First-principles data

According to r2SCANh, niter (potassium nitrate) has a magnetic moment of 0.0 μ_B/atom.